{"formula": "Cu2O(100) with a bridging OH density of 5.6 nm⁻², as a model of the native oxide on Cu", "case": "reaction O-H* + CoCp2 → O-Co(C5H5)* + CpH (CoCp2 = bis(cyclopentadienyl)cobalt), 10 Pa gas pressure, 1.43 nm² cell", "xc": "transition-state theory on HSE06-D3(BJ)//r2SCAN+rVV10", "remark": "r2SCAN+rVV10 missed its lab check on sticking probabilities; a spin crossing wasn't calculated; its electronic state is in doubt", "log10 of the net rate per site in s⁻¹, ignoring competing reactions (150 °C)": -7.5, "log10 of the net rate per site in s⁻¹, ignoring competing reactions (250 °C)": -6.3, "log10 of the net rate per site in s⁻¹, ignoring competing reactions (350 °C)": -5.5, "log10 of the net rate per site in s⁻¹, ignoring competing reactions (450 °C)": -4.9}
{"formula": "gas-phase dissociative ionization e⁻ + AsHMe → AsH + CH3⁺ + 2 e⁻", "xc": "ωB97M-V//ωB97X-D3(BJ)", "remark": "not checked against measurements", "thermochemical threshold energy at 0 K [eV]": 12.25}
{"formula": "hydroxylated monoclinic HfO2(-111), with 2.3 terminal OH and 2.3 bridging OH per nm²", "case": "C atom (in C13H17Hf; bonded to H, 2 C and Hf; one of 8 alike) of the adsorbed product of the step O-H* + Hf(MeCp)2Me(OMe) → O-Hf(MeCp)2Me* + MeOH, coverage 0.76 per nm²", "xc": "HSE06 ΔSCF on r2SCAN+rVV10 geometries", "remark": "not checked against measurements; the product may have lower forms", "core-level C 1s binding-energy shift (relative to C bonded to H, 2 C and Hf in gaseous Hf(MeCp)2Me(OMe), 1.42, 1.42 and 2.50 Å from its heavy neighbours) [eV]": -0.25}
{"formula": "the reaction Co(CO)2(NO)* → Co(CO)2* + NO* on Al/Co-terminated CoAl(110)", "xc": "r2SCAN+rVV10//rev-vdW-DF2", "remark": "the same calculation in rev-vdW-DF2 missed its lab check; the energy of spin polarization is rev-vdW-DF2's; the slab's lower magnetic state isn't used", "activation barrier from the adsorbed reactant [eV]": 0.82}
{"formula": "ferroelectric LiNbO3", "sg": "R3c", "case": "Sn on Nb's site, with the pure elements as reservoirs", "xc": "HSE06", "remark": "a hybrid suits this metal reservoir poorly; not checked against measurements", "formation energy with Fermi level in mid gap [eV]": 5.07, "most stable charge with Fermi level in mid gap [e]": -1, "formation energy with Fermi level at valence band top (charge +3) [eV]": 2.83, "formation energy with Fermi level at valence band top (charge -1) [eV]": 7.68}
{"formula": "GaN", "case": "pair made of a substitutional arsenic impurity at the nitrogen site and a substitutional fluorine impurity at the nitrogen site, minimum-energy configuration at every charge state", "xc": "r²SCAN", "remark": "not checked against measurements", "lowest principal value of the elastic dipole (positive if it expands the crystal) (charge 0) [eV]": 16.5, "middle principal value of the elastic dipole (positive if it expands the crystal) (charge 0) [eV]": 30.2, "highest principal value of the elastic dipole (positive if it expands the crystal) (charge 0) [eV]": 35.7}
{"formula": "decomposition of surface-bound CCCCC to surface-bound CCC and C2 on silicon-terminated Mo3Si(110)", "xc": "optB88-vdW//rev-vdW-DF2", "remark": "the same calculation in rev-vdW-DF2 missed its lab check; the barrier may be far too high, as the path may not begin at the reactant's lowest pose", "activation barrier from the adsorbed reactant [eV]": 1.45}
{"formula": "standard-density a-SiO2 network prepared by the bond-switch technique", "case": "one triplet O2 molecule, one supercell's bottleneck, ring window of 7 Si + 7 O atoms, centered 2.44 Å from the nearest atom of the guest-free host, minimum contact distance d(O–O) = 2.51 Å", "xc": "rev-vdW-DF2 on r2SCAN+rVV10 geometries", "remark": "the same calculation in r2SCAN+rVV10 missed its lab check on average over such films; the glass is a bond-switching model; the search can miss sites where the gas takes an electron or reacts", "barrier to permeation (highest point of the easiest path through the glass, relative to the free gas) [eV]": 0.38, "barrier to diffusion (highest point of the easiest path through the glass, relative to the lowest site) [eV]": 0.63}
{"formula": "B–Cl bond cleavage in adsorbed BCl on Ni(111), leaving B* and Cl*", "xc": "RPBE//rev-vdW-DF2", "remark": "not checked against measurements", "reaction energy (each species adsorbed separately) [eV]": 0.83}
{"formula": "elementary step SiO* → O* + Si* on C54-TiSi2(111) with Si termination", "xc": "rev-vdW-DF2", "O-Si distance in the transition state (breaking bond) [Å]": 2.33, "magnitude of the transition state's imaginary frequency (rigid slab) [cm-1]": 139, "net Bader charge on the adsorbate in the transition state [e]": -1.31, "zero-point correction to the forward barrier [eV]": -0.02}
{"formula": "anatase-type TiO2 doped with 1 Ti-site Y and 1 O-site F per 16 formula units", "case": "most stable arrangement identified, cell fully relaxed at 0 GPa", "xc": "HSE06 on r2SCAN+rVV10 geometries", "remark": "the same calculation in r2SCAN+rVV10 missed its lab check; the rutile cell can't hold a distortion that may lower it; these methods wrongly put other TiO2 phases below rutile", "energy relative to the rutile phase [meV per formula unit]": -96.6}
{"formula": "P21/c HfO2 co-doped with 3.12% Y and 3.12% Sc on the cation sublattice, charge-compensated by vacancies on 1.56% of O sites", "case": "σ = 0, single SQS configuration, Hf30YScO63", "xc": "HSE06", "remark": "not checked against measurements", "computed band gap (counting any defect levels) [eV]": 5.28}